Computed values

Calculations on the (10-10) wurtzite GaP surface (P6<sub>3</sub>mc, No. 186) (13.3 Å film) with PBE+D3 (remark: doubtful: it includes the strain energy of another functional's geometry) yield a surface energy σ of 0.88 J/m². Experimentally, GaP (F-43m) has a surface energy of 1.5 J/m² (single crystal, (110) face, indentation bend fracture).
With PBE+D3(BJ), we obtain for a sheet of rhombohedral In<sub>2</sub>Te<sub>3</sub> (R-3m, No. 166) (3 layers) an electron work function of 5.22 eV.
Calculations on a neutral Al vacancy in wurtzite AlN (P63mc) (36-atom cell) with PBE yield a maximum atom-resolved spin moment of 0.417 μ_B.
Calculations on the (100) surface of AlB2N3 (Imm2) (4.1 Å film) with HSEsol yield an ionization potential of 6.40 eV.
Calculations on a neutral H interstitial in Ba2ZrTiO6 (P4mm) (30-atom cell, from the pure elements) with MACE-MPA-0 (machine-learned potential) yield a formation energy of 0.33 eV.
Calculations on a sheet of PbZrBr6 (P312) (1 layer) with rev-vdW-DF2 yield an ionization potential of 7.10 eV.
Calculations on a sheet of 6R-PbI<sub>2</sub> (2 layers) with PBE+D3(BJ) yield a hole effective mass (harmonic mean over directions) of 1.785 m₀.
With SevenNet-0 (machine-learned potential), we obtain for S substituting for P (3-fold site) in Al5BN4P2 (P3m1) (1 in 8) an energy of substitution of -0.01 eV.